Compound & Symmetry & System & Functional & Result \\
\hline
cubic RuSi & Pm3̄m, #221 & under uniaxial compression along [100], all other stress components relaxed & r²SCAN & separation r(Ru–Ru) of the neighboring atoms pulled apart most under compression to 0% strain 2.913 Å; separation r(Ru–Ru) of the neighboring atoms pulled apart most under compression to 0.8% strain 2.918 Å; separation r(Ru–Ru) of the neighboring atoms pulled apart most under compression to 2% strain 2.926 Å; separation r(Ru–Ru) of the neighboring atoms pulled apart most under compression to 4% strain 2.939 Å; separation r(Ru–Ru) of the neighboring atoms pulled apart most under compression to 6% strain 2.953 Å; separation r(Ru–Ru) of the neighboring atoms pulled apart most under compression to 8% strain 2.968 Å \\
Ru & P6₃/mmc, #194 & periodically ordered alloy containing 1 Os_Ru per 16 Ru lattice sites, cell formula Ru₁₅Os, SG P6̄m2, charge 0, tensile axis [0001], other σij = 0 & r²SCAN & spacing of the Ru-Ru neighbours stretched most by the load at 10% strain in tension 2.859 Å; spacing of the Ru-Ru neighbours stretched most by the load at 10.4% strain in tension 2.895 Å; spacing of the Ru-Ru neighbours stretched most by the load at 10.9% strain in tension 2.935 Å; spacing of the Ru-Ru neighbours stretched most by the load at 12.5% strain in tension 3.025 Å; spacing of the Ru-Ru neighbours stretched most by the load at 15% strain in tension 3.131 Å \\